1. Li2Ba2Sr2Sc2HfO8Te2 in I4/mmm: r2SCAN volume 17 Å³ per atom